First-principles data

[mBEEF] Pd2Te3 (R-3m), neutral Pd-on-Te antisite (3-fold site), 35-atom cell, Pd-rich (remark: doubtful: it includes the strain energy of another functional's geometry): formation energy E_f = -0.04 eV
[HSE06] TiWPt2Al4 (Pmm2), neutral Al vacancy (site 2 of 4), 32-atom cell, from the pure elements (remark: doubtful: it includes the strain energy of another functional's geometry): formation energy E_f = 2.66 eV
[r2SCAN] La3CrAlS7 (P6_3, hexagonal), neutral La-site vacancy (V_La), 24-atom cell, from the pure elements: formation energy E_f = 6.73 eV
[vdW-DF3-opt2] Sc8Se (P-62m, hexagonal), neutral interstitial Sc (Sc_i), 27-atom cell, Se-rich (remark: doubtful: it includes the strain energy of another functional's geometry): formation energy E_f = 2.71 eV
[PET-OMAD-S (machine-learned potential)] GaB2P3 (P3m1, trigonal), neutral P-site vacancy (V_P) (site 6 of 6), 48-atom cell, from the pure elements: formation energy E_f = 4.34 eV
[HSE06] YFeB (P4/nmm, tetragonal), neutral B-site vacancy (V_B), 24-atom cell, from the pure elements (remark: doubtful: it includes the strain energy of another functional's geometry): formation energy E_f = 1.26 eV
[PBEsol] ordered Hf0.5Zr0.5 (P-6m2, hexagonal), neutral Zr-on-Hf antisite (Zr_Hf), under +3% of biaxial strain in the (0001) plane, 36-atom cell, Hf-rich: formation energy E_f = -0.06 eV
[rVV10] Bi3SbSTe5 (Cm, monoclinic), neutral Te-site vacancy (V_Te) (site 5 of 5), 30-atom cell, from the pure elements: formation energy E_f = 1.72 eV
[optB88-vdW] CaPtAuAl2 (P4/nmm), neutral Ca-on-Au antisite, 30-atom cell, from the pure elements (remark: doubtful: it includes the strain energy of another functional's geometry): formation energy E_f = 1.57 eV
[MACE-MPA-0 (machine-learned potential)] GaAl4B3P8 (Cm, monoclinic), neutral P-site vacancy (V_P) (site 5 of 6), 32-atom cell, from the pure elements: formation energy E_f = 1.38 eV
[HSE06] Ag7Al (Fm-3m, cubic), neutral Al-site vacancy (V_Al), 32-atom cell, Al-rich (remark: doubtful: it includes the strain energy of another functional's geometry): formation energy E_f = 1.25 eV
[PET-OMat-S (machine-learned potential)] CuCoCr4S8 (F-43m, cubic), neutral interstitial Cu (Cu_i), 28-atom cell, from the pure elements: formation energy E_f = 0.87 eV
[optB88-vdW] ordered In0.25Ga0.75As0.5Sb0.5 (C2, monoclinic), neutral In-site vacancy (V_In), 32-atom cell, from the pure elements (remark: doubtful: it includes the strain energy of another functional's geometry): formation energy E_f = 1.69 eV
[r2SCAN+rVV10] W2SeTe3 (P-6m2), neutral Se-on-Te antisite (site 2 of 3), 48-atom cell, from the pure elements: formation energy E_f = -0.78 eV
[PBEsol] Ti4CrAlN2 (P-6m2), neutral Al vacancy, 32-atom cell, from the pure elements: formation energy E_f = 3.46 eV
[r2SCAN+rVV10] HfCrAl4 (Pmma, orthorhombic), neutral Cr-site vacancy (V_Cr), 24-atom cell, from the pure elements: formation energy E_f = -0.17 eV
[HSE06] TaMo (P4mm, tetragonal), neutral Mo-site vacancy (V_Mo) (next to 9 Mo and 5 Ta), 24-atom cell, Ta-rich (remark: doubtful: it includes the strain energy of another functional's geometry): formation energy E_f = 4.23 eV
[optPBE-vdW] MgCd3SeTe3 (P3m1), neutral Cd vacancy (next to 1 Se and 3 Te), 32-atom cell, from the pure elements (remark: doubtful: it includes the strain energy of another functional's geometry): formation energy E_f = 2.22 eV
[r2SCAN] ordered Ga0.25Al0.75P0.75As0.25 (Cm, monoclinic), neutral Al-site vacancy (V_Al) (next to 1 As and 3 P), 32-atom cell, from the pure elements: formation energy E_f = 5.52 eV
[r2SCAN] Y5SbBi4 (Immm, orthorhombic), neutral H at an interstitial site (H_i), 30-atom cell, from the pure elements: formation energy E_f = 1.04 eV
[r2SCAN] YPt3Ga4 (P4/mmm, tetragonal), neutral Pt-site vacancy (V_Pt) (8-fold site), 32-atom cell, from the pure elements: formation energy E_f = 2.20 eV
[HSE06] ordered InP0.75As0.25 (P3m1, trigonal), neutral In-site vacancy (V_In) (site 4 of 4), 32-atom cell, from the pure elements (remark: doubtful: it includes the strain energy of another functional's geometry): formation energy E_f = 5.09 eV
[PBEsol] Ir2CuAl4 (R-3m), neutral Al vacancy (10-fold site), 49-atom cell, from the pure elements: formation energy E_f = 2.05 eV
[mBEEF] Ag3SbSe3 (R-3), neutral He interstitial, 28-atom cell, from the pure elements (remark: doubtful: it includes the strain energy of another functional's geometry): formation energy E_f = 0.29 eV
[optPBE-vdW] Zr3RhGa5 (P31m, trigonal), neutral Ga-on-Zr antisite (Ga_Zr), 27-atom cell, from the pure elements (remark: doubtful: it includes the strain energy of another functional's geometry): formation energy E_f = 1.87 eV
[PBEsol] NbIr8 (I4/mmm, tetragonal), neutral Ir-site vacancy (V_Ir) (next to 10 Ir and 2 Nb), 27-atom cell, Nb-rich: formation energy E_f = 2.24 eV
[r2SCAN+D3(BJ)-ATM] MgRuAs (Pnma), neutral N interstitial, 24-atom cell, from the pure elements: formation energy E_f = 1.16 eV
[PET-OMAD-S (machine-learned potential)] Hg7SeTe6 (Cm, monoclinic), neutral Te-site vacancy (V_Te) (site 1 of 6), 42-atom cell, from the pure elements: formation energy E_f = 1.51 eV
[r2SCAN] CaInGe (P6_3/mmc, hexagonal), neutral Ca-site vacancy (V_Ca) (next to 6 Ge), 36-atom cell, from the pure elements: formation energy E_f = 2.59 eV
[r2SCAN] Pd4Cu5 (Immm, orthorhombic), neutral Cu-site vacancy (V_Cu) (next to 8 Cu and 4 Pd), 27-atom cell, Cu-rich: formation energy E_f = 1.27 eV
[HSE06] Bi2SSe2, neutral Se-site vacancy (V_Se) (6-fold site) in a sheet, 35-atom cell, from the pure elements: formation energy E_f = 2.00 eV
[MS0] Ru5CoAl6 (P4/mmm, tetragonal), neutral Ru-site vacancy (V_Ru) (site 2 of 3), 24-atom cell, from the pure elements (remark: doubtful: it includes the strain energy of another functional's geometry): formation energy E_f = 1.95 eV